First-principles data

Formula & Space group & Case & Theory & Remark & Result \\
\hline
OsAl & Pm-3m & substrate-free layer, 1.82 nm thick, parallel to the (111) plane, 21 atomic layers, symmetric Al termination & DFT (r2SCAN) & not checked against measurements & energy ΔE above the bulk crystal at T = 0 K with Al metal as the reservoir for atoms in excess of stoichiometry 0.206 eV/atom; nominal-area surface energy γ (0 K, excess atoms at the chemical potential of bulk Al metal) 2.22 J m-2 \\
RhAl & Pm-3m & substrate-free layer, 5.05 nm thick, parallel to the (110) plane, 24-layer slab & RPBE on rescaled r²SCAN geometries & not checked against measurements & energy per atom relative to the bulk crystal at 0 K 0.053 eV/atom; (E − E$_{bulk}$)/A at 0 K (A the nominal surface area) 1.59 J m-2 \\
Pd$_{2}$Al$_{3}$ & P-3m1 & substrate-free layer, 3 nm thick, parallel to the (10-10) plane, 25 atomic layers, symmetric Al termination & DFT (r2SCAN) & not checked against measurements & energy ΔE above the bulk crystal at T = 0 K with Al metal as the reservoir for atoms in excess of stoichiometry 0.096 eV/atom; nominal-area surface energy γ (0 K, excess atoms at the chemical potential of bulk Al metal) 1.45 J m-2 \\
MoSi$_{2}$ & I4/mmm & isolated [110] wire in vacuum, 2 nm in diameter,, modeled as a periodic Mo$_{36}$Si$_{70}$ cell of 106 atoms & PBEsol on rescaled r²SCAN geometries & not checked against measurements & energy ΔE above the bulk crystal at T = 0 K with Mo metal as the reservoir for atoms in excess of stoichiometry 0.441 eV/atom; nominal-area surface energy γ (0 K, excess atoms at the chemical potential of bulk Mo metal) 2.65 J m-2 \\
Re & P63/mmc & free-standing 0.67 nm thick (0001) film, 3 atomic layers & DFT (r2SCAN) & not checked against measurements & energy per atom relative to the bulk crystal at 0 K 0.830 eV/atom; (E − E$_{bulk}$)/A at 0 K (A the nominal surface area) 3.03 J m-2 \\
Cu$_{3}$Al & Pmmn & substrate-free layer, 1.34 nm thick, parallel to the (001) plane, Al/Cu termination on both sides with the cut 0.77 Å above the next Cu layer, 12 atomic layers, axes chosen so that a is shorter than b & PBEsol on rescaled r²SCAN geometries & not checked against measurements & energy per atom relative to the bulk crystal at 0 K 0.168 eV/atom; (E − E$_{bulk}$)/A at 0 K (A the nominal surface area) 1.51 J m-2 \\
RhSi & Pnma & free-standing 1.91 nm thick (001) film, 24 atomic layers, both faces Si-terminated and cut 0.93 Å above the next Rh layer & PBEsol on rescaled r²SCAN geometries & not checked against measurements & energy per atom relative to the bulk crystal at 0 K 0.210 eV/atom; (E − E$_{bulk}$)/A at 0 K (A the nominal surface area) 2.37 J m-2 \\
PtAl2 & Fm-3m & free-standing 1.67 nm thick (100) film, 11 atomic layers, both faces Al-terminated & PBEsol on rescaled r²SCAN geometries & not checked against measurements & energy ΔE above the bulk crystal at T = 0 K with Al metal as the reservoir for atoms in excess of stoichiometry 0.183 eV/atom; nominal-area surface energy γ (0 K, excess atoms at the chemical potential of bulk Al metal) 1.43 J m-2 \\
Co & Fm-3m & free-standing 0.87 nm diameter [110] nanowire, 14 atoms per repeat & r²SCAN on rescaled PBEsol geometries & not checked against measurements & energy per atom relative to the bulk crystal at 0 K 0.820 eV/atom; (E − E$_{bulk}$)/A at 0 K (A the nominal surface area) 2.67 J m-2 \\
ScAl & Pm-3m & substrate-free layer, 0.95 nm thick, parallel to the (110) plane, 4-layer slab & DFT (r2SCAN) & not checked against measurements & energy per atom relative to the bulk crystal at 0 K 0.338 eV/atom; (E − E$_{bulk}$)/A at 0 K (A the nominal surface area) 1.35 J m-2 \\
CoSi & P213 & free-standing 1.32 nm diameter [111] nanowire, 98 atoms per repeat, as Co49Si49 & RPBE on rescaled r²SCAN geometries & not checked against measurements & energy per atom relative to the bulk crystal at 0 K 0.451 eV/atom; (E − E$_{bulk}$)/A at 0 K (A the nominal surface area) 2.19 J m-2 \\
Al$_{3}$Ir & P6$_{3}$/mmc & isolated [2-1-10] wire in vacuum, 1.35 nm in diameter,, modeled as a periodic Al$_{30}$Ir$_{10}$ cell of 40 atoms & PBEsol on rescaled r²SCAN geometries & not checked against measurements & energy per atom relative to the bulk crystal at 0 K 0.494 eV/atom; (E − E$_{bulk}$)/A at 0 K (A the nominal surface area) 1.75 J m-2 \\